Computed values

compound	symmetry	system	functional	result
KIr3O6	Cmcm	(001) surface	r²SCAN	r2SCAN energy change on adsorption of H2 without dissociation -0.10 eV
chalcopyrite-type CuPN2	-	(102) face	r2SCAN+rVV10	surface formation energy 1.9 J m-2
orthorhombic Lu2CrO6 (lutetium chromium oxide)	P2_12_12_1	-	r²SCAN	magnetic moment per atom 0.0 μB per atom
hexagonal HfAl4C4 (hafnium aluminum carbide)	P-6m2	-	HSE	theoretical band gap 0.0 eV